* Ga3SiCN3 in Pm: r2SCAN+rVV10 ρ_calc 5.51 g/cc, energy relative to competing phases 42 meV per atom, atomization energy per atom 5.15 eV atom⁻¹
* Ti8C3N4 in C2/m: r²SCAN modulus of rigidity (G) 182 GPa, E-modulus 442 GPa
* Ag2FeSnTe4 in I-42m: r²SCAN formation energy from the elements -0.1 eV atom⁻¹
* In2GeS4 in C2/m: DD-r2SCANH with spin-orbit coupling calculated VBM–CBM gap 1.2 eV
* Ba3O2 in I4_1md, (110) slab: r2SCAN+rVV10 surface energy σ 0.3 J/m^2
* Y2Rh2Sn in C2/c: the Boltzmann equation for a metal (r2SCAN, scaled by Ziman's formula, with PBEsol's spin-orbit correction) r2SCAN Ziman electron-phonon resistivity at 77 K, SOC-corrected where applicable 16.22 μΩ·cm
* MgTi4O8 in F-43m, wavelength: 633, thickness: 10: PBEsol minimum ħω_p over polarizations 2.51 eV, intermediate-to-maximum principal plasma frequency ratio 1, reflectance (633 nm) 3 %, −ε_1/ε_2 at 633 nm 0.00, lightness L* 33, red–green coordinate a* -6
* HgInAsSe in R3m: r2SCAN+rVV10 bulk modulus K 56 GPa